DFT results

## bare In0.5Ga0.5As(110), surface As atom (bonded to H, 2 Ga and In; 0.6 Å below the adsorbate-free surface's top heavy atom) beside reacted HCl (split into Cl (on In) and H (on As)), coverage 0.69 per nm²
r2SCAN on r2SCAN+rVV10 geometries results
remark: the alloy is an ordered stand-in; other products may be lower
atoms-in-molecules (AIM) charge on As in the ground state: -0.32 e
atoms-in-molecules (AIM) charge on As with the core vacancy present and its charge counted: -0.42 e

## zinc-blende GaAs (F-43m), C on As's site next to Ga on As's site, charge +1, atom: As with 4 Ga at 2.45 to 2.50 Å, 4.2 Å from the defect
r²SCAN results
remark: the ground state's spin is unsure
QTAIM atomic charge of As in the ground state: -0.63 e
defect-induced change in the Bader charge on arsenic: 0.04 e